Simulation summary

- Ru(0001) + 5.3 O/nm² (adsorbed on the bare surface), removal of one surface atom as Ru(g), simulation cell with a 0.76 nm² cross-section parallel to the surface: rev-vdW-DF2//r2SCAN+rVV10 (remark: not checked against measurements; an upper bound) energy cost of removal at the easiest site found, with any ligands abstracted from the surface 8.46 eV
- zinc-blende AlAs in F-43m, Ge on Al's site, in its lowest form at each charge: DD-r2SCAN (remark: not checked against measurements) Ω_rel at q = 0 5.1 Å^3, slope of the defect formation energy versus biaxial strain in the (001) plane (tensile positive) for charge state 0 -26 meV/%, ∂E_form/∂ε for [110] uniaxial loading with free lateral relaxation, tensile strain positive, charge 0 -13 meV/%